[HSE06 hybrid DFT] Sn3Te2S (space group C2/c, No. 15): computed E_gap with SO coupling = 0.08 eV
[r2SCAN meta-GGA] Sr-Y-Rh compound SrY4Rh5 (space group P4/mmm, No. 123): D(EF) = 0.43 per eV per atom
[r2SCAN meta-GGA] VNiSi (vanadium nickel silicide) (space group P21/m, No. 11): dNN(Ni–Si) = 2.25 angstrom, dNN(V–Si) = 2.46 angstrom
[r²SCAN+U] Ni2CoTi3(PO4)6 (space group P1, No. 1): hull distance = 28 meV/atom, mass per unit volume = 3.43 g/cc
[r2SCAN meta-GGA] Sr-Pt-Ga compound SrPt3Ga4 (space group P4/mmm, No. 123): mean atomic volume = 19.1 Å³ per atom
[r2SCAN meta-GGA] HfNbAu (space group P4/nmm): maximum ρλ over the transport axes = 18.7 ×10⁻¹⁶ Ω m²
[r²SCAN+rVV10] C14H12CdN4OS2 (space group C2/c): average electron effective mass = 2.40 m0
[r²SCAN+rVV10] CsTeSe3 (space group P21/c, No. 14): rigidity modulus = 9.0 GPa, elastic modulus (E) = 23.1 GPa, Poisson's coefficient ν = 0.29, mass per unit volume = 4.92 g/cc, hydrostatic bulk modulus = 18.2 GPa, universal anisotropic index = 1.6
[r²SCAN+rVV10] strontium selenide (space group R3m, No. 160): mean Bader effective charge QB of Sr = 1.50 e, mean Bader effective charge QB of Se = -1.50 e
[r2SCAN meta-GGA] BaCa2Ge2 (barium calcium germanide) (space group P21/m, No. 11): ΔHf = -0.66 eV/atom
[r2SCAN meta-GGA] sodium pentafluoroantimonate(III) (space group P212121, No. 19): B/G ratio = 1.69, longitudinal acoustic velocity = 3.26 km/s, shear wave velocity = 1.87 km/s, mean acoustic wave velocity = 2.08 km/s, characteristic Debye temperature Θ = 250 K, minimum lattice contribution to the thermal conductivity = 0.64 W m-1 K-1
[r²SCAN+U shifted to the HSE06 gap] WOF3 (space group P212121): a-axis refractive index at 589 nm = 2.06, refractive index along the b axis at 589 nm = 2.54, n (E ∥ c, λ = 589 nm) = 2.15